{"compound": "reactant complex of the gas-phase oxidative addition Ru(dmbd)(CO)2 + HCl → RuH(dmbd)Cl(CO)2", "system": "singlet; dmbd: 2,3-dimethylbutadiene", "method": "PBE0-D3(BJ)//ωB97X-D3(BJ)", "remark": "not checked against measurements", "enthalpy at 298 K relative to the separated reactants [kJ/mol]": -41.9}
{"compound": "hydroxylated wz-ZnO(0001) (5.6 μ-OH nm⁻²)", "system": "surface O atom (bonded to H and 2 Zn; accepting an H bond from O; 0.2 Å above the adsorbate-free surface's top heavy atom) beside reacted H2S (split into SH (on Zn) and H (on O)), coverage 0.92 per nm²", "method": "r2SCAN+rVV10", "remark": "the slab has an unscreened polarization field; other products may be lower", "bond length O-H [Å]": 0.96, "shortest bond length O-Zn [Å]": 2.08, "longest bond length O-Zn [Å]": 2.11, "hydrogen-bond length from H to its acceptor (accepted from O) [Å]": 1.66}
{"compound": "gas-phase dissociative electron attachment e⁻ + Zr(NCO)(OMe)3 → Zr(OMe)3⁻ + NCO", "method": "ωB97M-V//ωB97X-D3(BJ)", "remark": "not checked against measurements", "thermochemical threshold energy at 0 K [eV]": 4.97}
{"compound": "F atom elimination from PdF3 upon gas-phase electron capture to leave the PdF2⁻ anion", "method": "PBE0-D3(BJ)//ωB97X-D3(BJ)", "remark": "not checked against measurements", "thermochemical threshold energy at 0 K [eV]": -1.45}
{"compound": "Si(111) with a full layer of H, one on each top Si atom", "system": "etch step (*Si)GeCl3 + H(g) → *Si• + GeHCl3(g) (H• breaking the last Ge-Si back bond, from the Ge side), 1.15 nm² cell", "method": "HSE06-D3(BJ)//r2SCAN+rVV10 with a CCSD(T) cluster correction", "remark": "this method missed its lab check on barriers; semilocal DFT tends to lower or remove radicals' barriers; the saddle covers only a later part of the step", "transition-state energy (relative to the separated reactants) [eV]": 0.13}
{"compound": "melt-quenched amorphous InGaZnO4 (quench rate 270 K/ps)", "system": "Zn atom (neighbours O at 1.95, 2.01 and 2.04 Å; H at 1.59 Å; nearest metal Zn at 2.71 Å; 1.59 Å from the defect) at interstitial H (charge -1; as H on metal; nearest metals Zn at 1.6 Å, Zn at 2.0 Å, In at 2.7 Å, Ga at 2.8 Å and Zn at 3.1 Å)", "method": "LAK ΔSCF on r2SCAN geometries", "remark": "not checked against measurements; a learned potential made the glass; usually not the lowest form at this charge; includes a lasting rearrangement of the glass; without the cell's charged background, about 0.2 eV higher per unit of positive charge", "core-level Zn 2p binding-energy shift (relative to its element's mean in the defect-free film) [eV]": -0.17}
{"compound": "the reaction CH3C(O)CHCCH2* → CH3CCHCCH2* + O* on Si-terminated PtSi(011) (axes b < a < c)", "method": "harmonic transition-state theory on RPBE//rev-vdW-DF2", "remark": "the surface itself rearranges", "log10 of the backward rate constant in s⁻¹ (300 °C, per site at unit coverages)": -2.8}
{"compound": "aqueous cleavage of the Si-O bond of Si(C3H7)(OH)2-OSiH3 (a cluster model of a low-k film or a silane's monolayer) by water", "system": "3 further explicit waters, in pure water, associative path", "method": "ωB97M-V/SMD//B3LYP-D4", "remark": "this method missed its lab check; in ωB97M-V/SMD it lies below a neighboring minimum, so is no barrier from that side", "Gibbs energy of the first transition state relative to the separated reactants (Si-O forms and 2 H transfers, 25 °C) [kJ/mol]": 105.0}